Within HSE06 (partly with r2SCAN force constants) + T-matrix and Boltzmann transport, Mn_Ga in β-Ga2O3 (octahedral Ga site, charge state +1, 3 unpaired electrons, no free-carrier scattering, 1×10²⁰ cm⁻³, axes b < c < a) (remark: the same calculation in r2SCAN missed its lab check on dopants that give free carriers; the defect's scattering is probably a little low; leaves out scattering by the defect's spin or reorientation) is found to have a lattice thermal conductivity along the a axis at 300 K of 11.8 W/(m·K), a lattice contribution to the thermal conductivity along [010] at 300 K of 18.9 W/(m·K) and a lattice thermal conductivity κL along c* at 300 K of 15.9 W/(m·K).
Within ωB97M-V/C-PCM//B3LYP-D4, aqueous-phase Si–N bond breaking by H3PO4 in silicon nitride modeled by the Si(NH2)2F-NHSiH3 cluster (6 additional explicit H₂O, etchant at 1 mol L⁻¹, associative reaction path) (remark: this method missed its lab check) is found to have a free energy of adduct intermediate IM3 with respect to the isolated reactants at 25 °C of -21.0 kJ/mol, a ΔG(isolated reactants → H-transfer TS4) at 25 °C of -22.7 kJ/mol, a ΔG(INT4) vs. separated reactants (adduct, 25 °C) of -31.0 kJ/mol, a Gibbs free energy of the fifth intermediate (adduct) relative to the separated reactants at 25 °C of -81.8 kJ/mol, a G(TS6, Si-N breaking) − G(separated reactants) at 25 °C of -52.2 kJ/mol and a Gibbs free energy of the product complex relative to the separated reactants at 25 °C of -64.6 kJ/mol.
Ta_i in β-Si3N4 (overall spin moment 3 μB when the defect charge is +2, 2 μB when it is +1) was studied in HSE06 (remark: such energies were too low in their lab check), where its classical (Franck-Condon) emission energy for radiative electron capture at charge +2 equals 2.07 eV, its vertical absorption energy for exciting an electron from the defect at charge +1 to the conduction band equals 3.29 eV, its vertical emission energy for radiative hole capture at charge state +1 equals 2.47 eV and its vertical absorption energy for exciting a valence band electron to the defect at charge +2 equals 3.70 eV.
Within harmonic transition-state theory on rev-vdW-DF2, breakdown of Hf(NH3)F3 already adsorbed on Hf/N-terminated HfN(100) into HfF3* and NH3* (remark: this method missed its lab check on barriers) is found to have a lg(k_fwd/s⁻¹) at 200 °C of 6.7, a lg(k_fwd/s⁻¹) at 300 °C of 7.9, a lg(k_fwd/s⁻¹) at 400 °C of 8.7 and a log10 of the reverse rate constant in s⁻¹ at 300 °C, per site at unit coverages of 6.3.